Simulation summary

- CaYPd2 (space group P1): r2SCAN meta-GGA volumetric mass density 6.06 g/cm³, cohesive energy (E_coh) 4.35 eV atom⁻¹, DOS at the Fermi level 0.368 per eV per atom
- HfNF (space group Fmmm): r2SCAN+rVV10 volumetric mass density 8.85 g/cm³, energy relative to competing phases 15 meV atom⁻¹, cohesive energy (E_coh) 7.01 eV atom⁻¹